DFT results

[r²SCAN] zinc-blende indium monophosphide, pair made of a N atom occupying a P lattice site and a H interstitial, charge +1, C3v symmetry, local vibrational mode: the 3rd highest of 4, 2-fold degenerate: mode kinetic energy fraction on the defect N = 0.86, mode kinetic energy fraction on the defect H = 0.07